First-principles data

Formula & Space group & System & Theory & Remark & Result \\
\hline
SnGe$_4$ & I4$_1$/a & indium on the tin site, 1/6 substitution & r²SCAN+SOC & - & substitution energy 0.26 eV \\
Ag6GeSO8 & I41/amd & - & AM05 & doubtful: it includes the strain energy of another functional's geometry & formation energy -0.67 eV per atom \\
Sr$_3$FeSn$_2$O$_9$ & P$\bar{3}$m1 & - & PBEsol+SOC & - & magnetic moment 0.26 μB per atom \\
KH8N3 & C2221 & - & B1WC & - & calculated widest gap near the Fermi level 3.671 eV; calculated gap between filled and empty levels 3.671 eV \\
Si$_6$Ge$_5$Sn & Pm & neutral silicon vacancy (site 1 of 6), supercell of 24 atoms & optB88-vdW & - & calculated gap between filled and empty levels 0.000 eV \\
ZrPt8 & I4/mmm & (110) surface, 11.9 Å film & vdW-DF3-opt1 & - & work function 5.65 eV \\
Ta3W2Mo & Cmmm & neutral W vacancy (site 3 of 3), 36-atom cell & N12 & - & density of states within about 0.4 eV of the Fermi level 0.821 states/eV per atom \\
Ir$_2$Ag$_3$PtNi$_2$Al$_8$ & Amm2 & - & DFT-r2SCAN & - & density 9.120 g/cm³; mean distance to the nearest neighbour 2.568 Å; lattice constant a 6.037 Å; lattice constant b 6.054 Å; lattice constant c 12.32 Å; mean distance from Pt to its 12 nearest neighbours 2.722 Å \\
Zn2AlNO2 & Cmc21 & - & MACE-MPA-0 (machine-learned potential) & - & volume 11.7 Å³ per atom \\
Ca3Mg2Au3 & P-31m & neutral Ca-on-Au antisite, 48-atom cell, from the pure elements & OFR2 & doubtful: it includes the strain energy of another functional's geometry & formation energy 2.39 eV \\
Hf$_2$TaS$_3$Se$_3$ & P3m1 & - & DFT (LDA) & - & density of states within about 0.4 eV of the Fermi level 0.278 states/eV per atom \\
NaLiY2F8 & Cmcm & - & DFT-HSE06 & - & formation energy -3.90 eV per atom \\
Ti7Fe5Co & Cm & - & DFT-r2SCAN & doubtful & formation energy -0.16 eV per atom \\
In$_5$Ga$_2$P$_5$As$_2$ & Imm2 & neutral gallium vacancy (next to 4 P), supercell of 28 atoms & DFT-r2SCAN & - & calculated widest gap near the Fermi level 0.790 eV; calculated gap between filled and empty levels 0.000 eV \\
SiGe$_{35}$C$_4$ & R3m & - & DFT-PBEsol & - & density of states within about 0.4 eV of the Fermi level 0.098 states/eV per atom \\
Sr$_4$As$_3$PF$_4$ & Cm & - & DFT-HSE06 & - & formation energy -2.42 eV per atom \\
Ca$_4$PdN$_2$ & Cmcm & barium on the calcium site (4-fold site), 1/16 substitution & DFT-r2SCAN & - & substitution energy 0.70 eV \\
Sr$_3$Bi$_2$ & R$\bar{3}$c & (0001) surface, 10.8 Å slab & MACE-MPA-0 (machine-learned potential) & - & surface energy 0.33 J/m² \\
Mn$_2$GeSe$_4$ & I$\bar{4}$2m & (101) surface, 5.1 Å slab & MGGAC & not the ground state & magnetic moment 1.43 μB per atom \\
Rb$_2$MgZn$_2$Se$_4$ & C2/m & copper on the magnesium site, 1/4 substitution & DFT-HSE06 & - & calculated widest gap near the Fermi level 1.433 eV; calculated gap between filled and empty levels 1.433 eV; net spin moment of the cell 1 μB; largest spin moment on one atom 0.393 μB \\
BaPb$_3$ & R$\bar{3}$m & (0001) surface, 14.3 Å slab & DFT-r2SCAN & - & mean distance to the nearest neighbour 3.370 Å; distance between the film's outermost nuclei 11.24 Å; shortest distance between two atoms 3.173 Å \\
Ag6Au2Al & Immm & - & DFT-HSE06 & - & formation energy -0.08 eV per atom \\
GdRu$_4$Sn$_6$ & I$\bar{4}$2m & (001) surface, 9.8 Å slab & DFT-HSE06 & - & density of states within about 0.2 eV of the Fermi level 0.397 states/eV per atom; spin polarisation near the Fermi level -10.35 %; largest spin moment on one atom 7.216 μB \\
La$_2$Pd$_6$P & - & (0001) film, around 11 Å in thickness, indices relative to the ordered structure's axes, outermost Pd exchanged for Cu & DFT-PBEsol & - & calculated band gap 0.00 eV \\